[TPSS] InCu5Sn2 (Pmm2) (remark: doubtful: it includes the strain energy of another functional's geometry): formation energy = 0.06 eV per atom